First-principles data

Calculations on BiMnO3 [R3] with r2SCAN+rVV10 (remark: not the ground state) yield a volume of 12.1 Å³ per atom.